Computed values

At the HSE06 level, monoclinic VAu (010) (space group P2_1/m) (t_film = 8.2 Å) (remark: doubtful: it includes the strain energy of another functional's geometry) shows a specific surface energy of 1.21 J m⁻².

According to r²SCAN+SOC, a neutral Si-on-Au antisite defect (Si_{Au}) in hexagonal V4AuSiC2 (space group P-6m2) (32-atom simulation cell, with respect to the elemental phases) has an E_f of -0.06 eV.

At the r2SCAN level, rhombohedral FrOsF6 (space group R-3) (remark: doubtful) shows an electron effective mass m* of 6.54 m_0.

According to r2SCAN, a thin film exposing the (11-20) face of PtAg3 (thickness ≈ 8 Å, indexed as {110} in the underlying cubic cell, Cu substituted for the outermost Ag) has a WF of 4.51 eV.